First-principles data

Compound & Space group & Case & Theory & Remark & Result \\
\hline
rhombohedral Ca2SCl2 & R-3m, No. 166 & two-dimensional (2D) nanosheet, 2 ML & TASK & - & EA 2.29 eV \\
tetragonal Ca2AgGa3Ge4 & P-4m2, No. 115 & Cu dopant on an Ag site (Cu_Ag), 16.7% Cu-doped & r²SCAN & doubtful: the cells may differ in a second way, such as a distortion that only some of them made, so their differences needn't come from the stated change & electronic DOS in a window of about ±0.4 eV centered on the Fermi energy 0.239 states/eV per atom \\
α-stannous oxide & - & Ag dopant on a Sn site (Ag_Sn), 1-in-16 replacement & MACE-MPA-0 (machine-learned potential) & doubtful: it includes the strain energy of another functional's geometry & substitution energy 2.16 eV \\
HfFeP & Pnma & (100) surface, 12.4 Å film & HSE06 & - & calculated band gap 0.00 eV \\
tetragonal ordered LaTa2Si0.5Ge1.5C & I4mm, No. 107 & - & PBEsol & - & enthalpy of formation -0.61 eV atom⁻¹ \\
cubic MgScRhPd (110) surface & F-43m, No. 216 & 4.5 Å slab & HSE06 & - & calculated band gap 0.00 eV \\
tetragonal ordered Mg0.8Zn0.2Y (110) surface & P4/mmm, No. 123 & 10.3 Å slab & PBEsol & - & γ_surf 1.07 J m⁻² \\
defect pyrochlore potassium niobium oxide & - & Cs dopant on a K site (Cs_K), 1-in-8 replacement & PET-MAD-S 1.6 (machine-learned potential) & - & substitution energy 0.44 eV \\
Ru4Co4Si3Ge & Pm & - & r²SCAN & - & magnetic moment 0.44 μB per atom \\
β-tridymite SiO2 & P63/mmc & - & HSE06 & doubtful & directionally averaged hole effective mass (harmonic mean) 1.410 m₀ \\
monoclinic RhNiSi3Ge & Pm, No. 6 & - & r²SCAN & - & cell volume per atom 14.5 A^3/atom \\
RbFeS2O8 & P-3 & neutral Fe interstitial, 36-atom cell, from the pure elements & PBEsol & not the ground state & E_f 1.77 eV \\